gallium monoarsenide, O–vacancy complex (OAs–VGa), charge -2, atom: As with 3 Ga at 2.41 to 2.42 Å, 2.2 Å from the defect by PBEsol ΔSCF on r2SCAN geometries (remark: such values missed their lab check; one k-point can split like atoms by about 0.3 eV) => EB(As 3d) − EB(As 3d, perfect crystal) -1.06 eV
CH3NHCH2* on Ru(10-11) by optB88-vdW//rev-vdW-DF2 (remark: the same calculation in rev-vdW-DF2 missed its lab check) => formation energy referenced to gas-phase CH4, NH3 and H2 0.63 eV
iridium (space group Fm-3m, No. 225), intrinsic stacking fault on (111), in a short simulation cell by RPBE on r2SCAN geometries (remark: the same calculation in r2SCAN missed its lab check on alloys) => fault energy per unit area 373 mJ/m²
gas-phase reaction SnCl(NH2)3 → Sn(NH2)3 + Cl by ωB97M(2)//PBE0-D3(BJ) => ΔH_diss(298 K) of the bond 385.2 kJ/mol
one absorbed water molecule (undissociated or split into a hydroxyl pair) in amorphous InGaZnO4 at a reduced mass density of 5.24 g/cm³, at a site beside a void where it rests at charge 0 as two hydroxyls, with O bonded to Ga at 1.97 Å, Zn at 2.06 Å, In at 2.42 Å, and O bonded to Ga at 1.96 Å, Ga at 1.98 Å by hybrid DFT (HSE06) (remark: a learned potential made the glass; not checked against measurements, and a related check on crystals missed; one site in one model) => relative energy of the two-OH form (intact molecule taken as zero) -0.29 eV
Si-terminated IrSi(011) bearing a SiCl adlayer (axes b < a < c), supercell area of 1.57 nm² by rev-vdW-DF2 => work function at an adsorbate density of 5.1 nm⁻² 5.19 eV, average Bader charge per adsorbate at a coverage of 5.1 nm⁻² 0.52 e, work function at an adsorbate density of 5.7 nm⁻² 5.21 eV, average Bader charge per adsorbate at a coverage of 5.7 nm⁻² 0.42 e, work function at an adsorbate density of 6.4 nm⁻² 5.32 eV, average Bader charge per adsorbate at a coverage of 6.4 nm⁻² 0.38 e
isolated neutral Cs–Tl atom pair, CM-frame energies, classical scattering off the repulsive wall of the lowest electronic state found by scalar-relativistic MP2 (remark: not checked against measurements) => momentum-transfer cross section at 100 eV 6.36 Å², momentum-transfer cross section at 300 eV 4.09 Å², momentum-transfer cross section at 1000 eV 2.37 Å², momentum-transfer cross section at 3000 eV 1.32 Å²
Cu (space group Fm-3m), Ta-B pair (Ta on Cu's site and interstitial B), 108-site supercell, 4.14 Å apart, sharing 1 host neighbour, B beside 6 Cu by PBEsol on rescaled r2SCAN geometries (remark: not checked against measurements; the lone B has another site of nearly the same energy) => binding energy (positive for attraction) -0.025 eV
the reaction Mo(PhEt)2(g) + 16 O2(g) → Mo(s) + 16 CO2(g) + 10 H2(g), PhEt: ethylbenzene by RPBE//rev-vdW-DF2 (remark: this method missed its lab check, putting depositions too far uphill) => electronic energy of reaction -62.05 eV, Gibbs reaction energy at 200 °C, all gases at 1 bar each -68.33 eV, Gibbs reaction energy at 300 °C, all gases at 1 bar each -69.35 eV, Gibbs reaction energy at 400 °C, all gases at 1 bar each -70.41 eV
amorphous In-Ga-Zn-O (In:Ga:Zn = 3:1:2), In atom (with a share of the trapped electrons; neighbours O at 2.06, 2.07, 2.17, 2.26 and 2.27 Å; nearest metal In at 3.02 Å; 4.7 Å from the defect) at an O vacancy holding one H (charge -1; as H on metal; the missing O was bonded to 2 In, 1 Ga and 1 Zn; nearest metals Zn at 1.9 Å, Ga at 2.0 Å, In at 2.1 Å, In at 2.4 Å and Ga at 3.4 Å) by LAK ΔSCF on r2SCAN geometries (remark: not checked against measurements; a learned potential made the glass; it may ionize in a larger cell; metals trap two of the electrons, and in HSE06 such forms are almost never as stable as charge +1; without the cell's charged background, about 0.2 eV higher per unit of positive charge) => In 3d core-level shift (CLS) from the mean In binding energy in the pristine film -0.34 eV
rutile-type TiO2 with 4 substitutional Al on the Ti sublattice and 2 vacancies on the O sublattice per 12-formula-unit cell, lowest arrangement found, stress-free, space group Pmma, the ideal rutile cell's axes a ≤ b by PBEsol on r2SCAN+rVV10 geometries (remark: not checked against measurements) => average oxygen Born charge along a -2.37 e, mean O BEC along b -2.37 e, average c-axis Born charge of oxygen -2.86 e
bare Ge(100), with buckled dimers (p(2×2)), SiH4 adsorbed, 1.28 nm² cell, gas at 10 Pa by transition-state theory on HSE06-D3(BJ)//r2SCAN+rVV10 (remark: not checked against measurements) => log10(θ) at adsorption-desorption equilibrium for the intact molecule, 250 °C, reactions ignored -6.0
gas-phase reaction Sb(OH) → Sb + OH by a collision-limit estimate on ωB97M(2)//PBE0-D3(BJ) (remark: not checked against measurements) => log10(k∞,max/s⁻¹) at 200 °C -17.9, log10(k∞,max/s⁻¹) at 300 °C -12.2, log10(k∞,max/s⁻¹) at 400 °C -8.1
single interstitial Cu atom in a-SnO2, EF = E_CBM − Eg/2 by HSE06 on r2SCAN geometries (remark: not checked against measurements; a learned potential made the glass) => energetically favored charge state 2 e
a-TiO2, one H2O molecule, at the limiting aperture of a single model cell, centered 2.04 Å from the closest atom of the undeformed glass, with a nearest contact of 1.59 Å from diffusant H to network O by transition-state theory on r2SCAN+rVV10 (remark: not checked against measurements; a learned potential made the glass; for the intact gas, which may also react with the glass; the gas only turns or shifts at the saddle; a lower path may be missing; uncertain by an order of magnitude or more; a real film may be far more permeable) => log10 permeability coefficient (mol m⁻¹ s⁻¹ Pa⁻¹) for that cell at 200 °C, dilute gas -32.0, log10 permeability coefficient (mol m⁻¹ s⁻¹ Pa⁻¹) for that cell at 400 °C, dilute gas -27.3
self-trapped holes (peroxide, charge state +2) in amorphous In-Zn-O (In:Zn = 1:2), on atoms within a few Å of an O site at the top of the valence band, originally bonded to Zn at 1.89 Å, Zn at 2.00 Å, In at 2.17 Å, In at 2.51 Å by HISS (remark: a learned potential made the glass; not checked against measurements, and a related check on crystals missed; one site in one model; includes a lasting rearrangement of the glass) => transition level ε(0/2+) measured down from the CBM 1.92 eV, transition level ε(0/2+) measured from the VBM 1.01 eV
(-111) facet of monoclinic HfO2 hydroxylated to 2.3 terminal and 2.3 bridging OH sites per nm², band of the bend of OH bonded to two Hf (mixed with the antisymmetric Hf-O stretch of O bonded to three Hf; the 3rd highest in wavenumber of 5 such; one mode per cell) at the reacting site after the step O-HfCl3* + H2O → O-HfCl2(OH)* + HCl (earlier: HfCl4 binds at O-H and loses Cl as HCl), 1.3 nm² surface cell by rev-vdW-DF2 (remark: not checked against measurements; the product may have lower forms) => IR intensity per cell from the dynamic dipole normal to the surface 0.8 km/mol
MnP-type NiSi(010) under a thin melt-quenched Si3N4 layer, layer of 49 atoms per nm², mean of 2 samples, 114 Å² surface cell by DFT (r2SCAN) (remark: not checked against measurements; a learned potential made the layer) => k∥-conserving fraction of electron reflection 0.34, proportion of electrons scattered into another band on reflection 0.61
Au (space group Fm-3m), Ru on Au's site by PBEsol + defect scattering theory (remark: it's magnetic in only some functionals) => dilute-limit defect resistivity per at.% 8.39 μΩ cm per at.%
C at an interstitial site in the Σ3(111)[1-10] symmetric tilt grain boundary of bcc W, 1 C atom per 0.17 nm² of GB, loaded normal to the GB at 0 K, lateral dimensions fixed, 30-site bicrystal, minimum width 4.5 Å, GB spacing 14 Å, strain relative to the clean bicrystal length, tension positive by DFT (PBEsol) (remark: not fully relaxed; a rearranged structure's, as it has already given way in part) => normal stress under 27.75% tensile strain 33.1 GPa, normal stress under 28.5% tensile strain 33.1 GPa, normal stress under 30% tensile strain 33.0 GPa
β-trisilicon tetranitride (space group P63/m, No. 176), interstitial N (N_i), μ_tot(q = -2) = 1 μB, μ_tot(q = -3) = 0 μB, q = -2 in a metastable atomic configuration by hybrid DFT (HSE06) (remark: one charge is never the lowest (negative U); an unsure charge correction; from an extrapolated curve; such barriers missed their lab check, and real ones can be far lower) => Marcus-theory energy barrier to electron capture, initial charge -2 2.12 eV, classical h⁺ capture barrier (CCD curve crossing, q_initial = -3) 0.43 eV, activation barrier for capture of a hole at charge -3, Marcus model 0.33 eV
V_O–H complex near the a-HfO2/a-In3GaZn2O8 interface, 5.1 Å into the a-HfO2 from interface 1 by DFT (r2SCAN) (remark: one site in one model; the defect moves or rebonds away from this site; a lower structure may be missing; the passivant doesn't stay bonded at the defect; not checked against measurements) => H dissociation energy to interstitial H 5.6 Å into a-HfO2, EF at the VBM of a-In3GaZn2O8 0.11 eV, binding energy (positive if bound) relative to interstitial H 5.6 Å into the amorphous HfO2, Fermi level at mid-gap of amorphous In3GaZn2O8 0.11 eV, binding energy (positive if bound) relative to interstitial H 5.6 Å into the amorphous HfO2, Fermi level at the CBM of amorphous In3GaZn2O8 0.11 eV
electron-impact dissociative attachment of RuF2(CO)2 gas forming RuF(CO)2 and F⁻ by ωB97M-V//ωB97X-D3(BJ) (remark: not checked against measurements; a ground state's spin is unsure) => thermodynamic energy threshold E_thr at 0 K -0.02 eV
isolated neutral Ti–Rh atom pair, CM-frame energies, classical scattering off the repulsive wall of the lowest electronic state found by scalar-relativistic LDA (remark: not checked against measurements) => momentum-transfer cross section at 100 eV 3.57 Å², momentum-transfer cross section at 300 eV 2.34 Å², momentum-transfer cross section at 1000 eV 1.34 Å², momentum-transfer cross section at 3000 eV 0.690 Å²